DFT results

r²SCAN run on In deposited on GaSb (110) finished: interface energy = 0.21 J/m^2
r²SCAN run on Ba deposited on ZnS (110) finished: interface energy = -4.95 J/m^2
r²SCAN run on CaSi deposited on Cd2SeTe (110) finished: interface energy = -1.20 J/m^2
r²SCAN run on VSn2 deposited on 6H-SiC (0001) finished: interface energy = 1.44 J/m^2
r²SCAN run on Ti2In5 deposited on N-terminated diamond (001) finished: interface energy = 2.35 J/m^2
r²SCAN run on NbIr3 deposited on 3C-SiC (001) finished: interface energy = 1.83 J/m^2
r²SCAN run on CoAl deposited on 4H-SiC (000-1) finished: interface energy = 1.64 J/m^2
r²SCAN run on PdGe deposited on InP (110) finished: interface energy = 0.75 J/m^2